DFT results

- BiNbSb2O10 in Pm, on the lattice of TaNbSb2O10: DFT-PBEsol (remark: doubtful) electronic density of states near the Fermi level (within about 0.4 eV) 0.090 states/eV per atom
- HfNiSi4 in P2/c: PW91 electronic density of states near the Fermi level (within about 0.4 eV) 0.314 states/eV per atom
- Fe4Ta2O9 in P-3c1, -1.5% biaxial strain in the (0001) plane: DFT-PBE electronic density of states near the Fermi level (within about 0.4 eV) 0.531 states/eV per atom, spin polarization around the Fermi energy -99.62 %, maximum spin magnetic moment on a single atom 3.596 μB, E$_{strained}$ − E$_{unstrained}$ 4.167 meV/atom, direction-averaged in-plane stress σ$_{ip}$ (positive for tension) -3.802 GPa
- V$_{2}$Ti$_{4}$MoN$_{7}$ in R3m, constrained to the ZrTi$_{4}$V$_{2}$N$_{7}$ lattice: DFT-PBE electronic density of states near the Fermi level (within about 0.4 eV) 0.573 states/eV per atom
- NiCo$_{4}$Ge$_{10}$ in I4/mmm: DFT-PBE electronic density of states near the Fermi level (within about 0.4 eV) 0.460 states/eV per atom
- Nb$_{3}$TiO$_{8}$ in Immm, -2% equibiaxial strain in (001): RPBE electronic density of states near the Fermi level (within about 0.4 eV) 0.362 states/eV per atom
- FeNiSSe in Pmm2, -1% biaxial strain in the (001) plane: rev-vdW-DF2 electronic density of states near the Fermi level (within about 0.4 eV) 0.744 states/eV per atom, maximum spin magnetic moment on a single atom 1.886 μB, E$_{strained}$ − E$_{unstrained}$ 1.423 meV/atom, direction-averaged in-plane stress σ$_{ip}$ (positive for tension) -1.140 GPa
- CdSnCuO3 in P4mm: PBEsol+D3(BJ) (remark: doubtful) electronic density of states near the Fermi level (within about 0.4 eV) 0.246 states/eV per atom
- Ni$_{12}$Y$_{2}$As$_{7}$ in P$\bar{6}$, -1% equibiaxial strain in (0001): DFT-PBE electronic density of states near the Fermi level (within about 0.4 eV) 0.579 states/eV per atom, E$_{strained}$ − E$_{unstrained}$ 2.239 meV/atom, direction-averaged in-plane stress σ$_{ip}$ (positive for tension) -2.629 GPa
- Ta$_{6}$O$_{13}$ in C2/m, +0.8% equibiaxial strain in (001): DFT-PBEsol electronic density of states near the Fermi level (within about 0.4 eV) 0.258 states/eV per atom, E$_{strained}$ − E$_{unstrained}$ 2.315 meV/atom, direction-averaged in-plane stress σ$_{ip}$ (positive for tension) 3.322 GPa
- MoV3O8 in C2/m: DFT (LDA) electronic density of states near the Fermi level (within about 0.4 eV) 0.660 states/eV per atom, maximum spin magnetic moment on a single atom 0.004 μB
- B2NP in P3m1: DFT (r2SCAN) electronic density of states near the Fermi level (within about 0.4 eV) 0.221 states/eV per atom
- Ta$_{3}$Hf$_{2}$V$_{3}$C$_{8}$ in Pm, +3% equibiaxial strain in (100): DFT-PBE electronic density of states near the Fermi level (within about 0.4 eV) 0.493 states/eV per atom, direction-averaged in-plane stress σ$_{ip}$ (positive for tension) 16.39 GPa
- Ni$_{2}$FeCrP$_{2}$ in P$\bar{6}$2m, -1.5% equibiaxial strain in (0001): DFT-PBE electronic density of states near the Fermi level (within about 0.4 eV) 0.796 states/eV per atom, spin polarization around the Fermi energy -28.89 %, maximum spin magnetic moment on a single atom 1.627 μB, E$_{strained}$ − E$_{unstrained}$ 3.850 meV/atom, direction-averaged in-plane stress σ$_{ip}$ (positive for tension) -2.732 GPa
- PbMgCdSn2S5 in Amm2: DFT-PBE electronic density of states near the Fermi level (within about 0.4 eV) 0.065 states/eV per atom, energy relative to the I4mm ordering with 40% unlike pairs -0.050 meV/atom
- Zn$_{8}$Cu$_{5}$ in I$\bar{4}$3m, -0.5% equibiaxial strain in (001): DFT-PBE (remark: doubtful) electronic density of states near the Fermi level (within about 0.4 eV) 0.203 states/eV per atom